Computed values

Calculations on triclinic RaBe3O4 in P1, No. 1 with r²SCAN+rVV10 yield a density of 5.70 g/cm^3 and a cohesive energy E_c of 5.95 eV/atom.